First-principles data

crystal; case; theory; remark; ¹¹⁵In Fermi contact hyperfine coupling [MHz]; A_min(¹¹⁵In) (hyperfine principal value of smallest magnitude) [MHz]; intermediate-magnitude principal value of the ¹¹⁵In hyperfine tensor [MHz]; largest-magnitude principal value of the ¹¹⁵In hyperfine tensor [MHz]
amorphous InGaZnO4 (cooled at 270 K/ps); "In atom (neighbours O at 2.04, 2.25 and 2.36 Å; H at 1.92 Å; nearest metal In at 3.30 Å; 1.8 Å from the defect) with the most spin in its sphere at an O vacancy holding one H (charge 0; as H on metal; the missing O was bonded to 2 In and 1 Zn; nearest metals In at 1.8 Å, In at 2.0 Å, In at 2.6 Å, Ga at 3.2 Å and Ga at 3.3 Å)"; LAK on r2SCAN geometries; "not checked against measurements; a learned potential made the glass; the isotropic part lacks core polarization; this form is never the stable one in HSE06"; 4319; 4217; 4221; 4521
amorphous oxide with a metal composition of In:Ga:Zn = 3:1:2; "In atom (neighbours O at 2.04, 2.08, 2.08 and 2.14 Å; nearest metal In at 3.24 Å; 4.4 Å from the defect) at an O vacancy (charge +1; the missing O was bonded to 1 In, 1 Ga and 2 Zn; nearest metals In at 1.8 Å, Zn at 2.2 Å, Zn at 2.6 Å, Ga at 3.0 Å and Ga at 3.6 Å)"; HSE06 on r2SCAN geometries; "not checked against measurements; a learned potential made the glass; this method's Ga and In couplings were 30 to 70% too small in two measured radicals; the isotropic part lacks core polarization; this form is never the stable one in HSE06"; 73.7; 71.7; 72.2; 77.4